Computed values

Cu$_{6}$Au$_{5}$Zn (space group No. 71)
functional: r2SCAN meta-GGA
free-carrier plasma energy without interband screening: 7.98 eV
unscreened plasma energy (minimum over polarisation directions): 7.75 eV
Q$_{LSP}$ (−ε′/ε″) at 633 nm: 1.9
solar absorptance α$_{s}$ (opaque): 20 %
T$_{vis}$ of a 10 nm film: 44 %
hyperbolic window width: 0.00 eV

Ca$_{3}$Pt (space group No. 63)
functional: r²SCAN+rVV10
free-carrier plasma energy without interband screening: 2.66 eV
unscreened plasma energy (minimum over polarisation directions): 2.13 eV
lowest plasmon frequency: 9.43 eV
Q$_{LSP}$ (−ε′/ε″) at 633 nm: 0.87
solar absorptance α$_{s}$ (opaque): 37 %
T$_{vis}$ of a 10 nm film: 49 %

ScHf$_{4}$Se$_{8}$ (space group No. 166)
functional: r2SCAN meta-GGA
free-carrier plasma energy without interband screening: 3.62 eV
unscreened plasma energy (minimum over polarisation directions): 2.53 eV
lowest plasmon frequency: 19.35 eV
solar absorptance α$_{s}$ (opaque): 64 %
T$_{vis}$ of a 10 nm film: 54 %
hyperbolic window width: 0.27 eV

Zr$_{2}$TiInN (space group No. 123)
functional: r2SCAN meta-GGA
free-carrier plasma energy without interband screening: 1.89 eV
unscreened plasma energy (minimum over polarisation directions): 1.59 eV
lowest plasmon frequency: 15.92 eV
solar absorptance α$_{s}$ (opaque): 47 %
T$_{vis}$ of a 10 nm film: 20 %
hyperbolic window width: 0.00 eV

Hf$_{3}$Cu$_{4}$Zn$_{2}$ (space group No. 12)
functional: r2SCAN meta-GGA
free-carrier plasma energy without interband screening: 4.77 eV
unscreened plasma energy (minimum over polarisation directions): 3.88 eV
lowest plasmon frequency: 15.41 eV
Q$_{LSP}$ (−ε′/ε″) at 633 nm: 0.29
solar absorptance α$_{s}$ (opaque): 39 %
T$_{vis}$ of a 10 nm film: 22 %

BaSr$_{2}$Zn$_{3}$ (space group No. 123)
functional: r2SCAN meta-GGA
free-carrier plasma energy without interband screening: 4.46 eV
unscreened plasma energy (minimum over polarisation directions): 4.02 eV
lowest plasmon frequency: 9.02 eV
Q$_{LSP}$ (−ε′/ε″) at 633 nm: 0.64
solar absorptance α$_{s}$ (opaque): 32 %
T$_{vis}$ of a 10 nm film: 39 %

ZrMnGa (space group No. 74)
functional: r2SCAN meta-GGA
free-carrier plasma energy without interband screening: 3.62 eV
unscreened plasma energy (minimum over polarisation directions): 3.26 eV
lowest plasmon frequency: 16.28 eV
solar absorptance α$_{s}$ (opaque): 45 %
T$_{vis}$ of a 10 nm film: 28 %
hyperbolic window width: 0.00 eV

YCuZnGe$_{2}$ (space group No. 119)
functional: r2SCAN meta-GGA
free-carrier plasma energy without interband screening: 4.93 eV
unscreened plasma energy (minimum over polarisation directions): 4.29 eV
lowest plasmon frequency: 15.32 eV
solar absorptance α$_{s}$ (opaque): 43 %
T$_{vis}$ of a 10 nm film: 24 %
hyperbolic window width: 0.00 eV

CuAu$_{2}$Zn$_{4}$ (space group No. 166)
functional: r2SCAN meta-GGA
free-carrier plasma energy without interband screening: 7.52 eV
unscreened plasma energy (minimum over polarisation directions): 6.46 eV
lowest plasmon frequency: 10.70 eV
Q$_{LSP}$ (−ε′/ε″) at 633 nm: 2.9
solar absorptance α$_{s}$ (opaque): 18 %
T$_{vis}$ of a 10 nm film: 40 %

CaAg$_{3}$Al$_{2}$ (space group No. 191)
functional: r2SCAN meta-GGA
free-carrier plasma energy without interband screening: 5.64 eV
unscreened plasma energy (minimum over polarisation directions): 4.98 eV
lowest plasmon frequency: 9.20 eV
Q$_{LSP}$ (−ε′/ε″) at 633 nm: 0.43
solar absorptance α$_{s}$ (opaque): 31 %
T$_{vis}$ of a 10 nm film: 31 %

NbW5Mo6 (space group Immm)
functional: r2SCAN meta-GGA
free-carrier plasma energy without interband screening: 6.49 eV
unscreened plasma energy (minimum over polarisation directions): 6.29 eV
lowest plasmon frequency: 15.41 eV
Q$_{LSP}$ (−ε′/ε″) at 633 nm: 0.05
solar absorptance α$_{s}$ (opaque): 36 %
T$_{vis}$ of a 10 nm film: 18 %

TaNb$_{14}$Pd (space group No. 65)
functional: r2SCAN meta-GGA
free-carrier plasma energy without interband screening: 5.55 eV
unscreened plasma energy (minimum over polarisation directions): 4.91 eV
lowest plasmon frequency: 11.15 eV
Q$_{LSP}$ (−ε′/ε″) at 633 nm: 0.44
solar absorptance α$_{s}$ (opaque): 30 %
T$_{vis}$ of a 10 nm film: 20 %

BaAg$_{2}$Sn (space group No. 166)
functional: r2SCAN meta-GGA
free-carrier plasma energy without interband screening: 4.12 eV
unscreened plasma energy (minimum over polarisation directions): 2.28 eV
lowest plasmon frequency: 9.36 eV
Q$_{LSP}$ (−ε′/ε″) at 633 nm: 0.56
solar absorptance α$_{s}$ (opaque): 45 %
T$_{vis}$ of a 10 nm film: 42 %

BaAl$_{3}$Ge$_{3}$ (space group No. 223)
functional: r2SCAN meta-GGA
free-carrier plasma energy without interband screening: 3.66 eV
lowest plasmon frequency: 12.92 eV
solar absorptance α$_{s}$ (opaque): 54 %
T$_{vis}$ of a 10 nm film: 23 %
mean interband ε″ (800–2500 nm): 11

Dy$_{4}$CoCd (space group No. 216)
functional: r2SCAN meta-GGA
free-carrier plasma energy without interband screening: 1.77 eV
lowest plasmon frequency: 12.33 eV
solar absorptance α$_{s}$ (opaque): 41 %
T$_{vis}$ of a 10 nm film: 21 %
mean interband ε″ (800–2500 nm): 42

Zr2AuIn (space group I4/mmm)
functional: r2SCAN meta-GGA
free-carrier plasma energy without interband screening: 4.35 eV
lowest plasmon frequency: 13.25 eV
solar absorptance α$_{s}$ (opaque): 43 %
T$_{vis}$ of a 10 nm film: 36 %
mean interband ε″ (800–2500 nm): 33